Simulation summary

rutile SnO2 (space group P42/mnm), Rh on Sn's site, charge 0, spin 1/2, about D2h symmetry, nucleus: Sn with 6 O at 2.06 to 2.07 Å, 3.18 Å from the atom with the most spin, mean of 2 alike by HSE06 (remark: the isotropic part lacks core polarization) -> A(¹¹⁹Sn) principal value (smallest in magnitude) 33.2 MHz, intermediate-magnitude principal value of the ¹¹⁹Sn hyperfine tensor 34.7 MHz, A(¹¹⁹Sn) principal value (largest in magnitude) 35.7 MHz